{"formula": "GeSn6C", "sg": "P3m1", "case": "-1.2% biaxial strain in the (0001) plane", "xc": "PET-MAD-S 1.6 (machine-learned potential)", "remark": "without LO-TO splitting", "highest Γ-point phonon frequency [cm^-1]": 541}
{"formula": "CoPd3", "sg": "P4/mmm", "case": "+1% biaxial strain in the (001) plane", "xc": "SOGGA", "remark": "without LO-TO splitting", "highest Γ-point phonon frequency [cm^-1]": 255}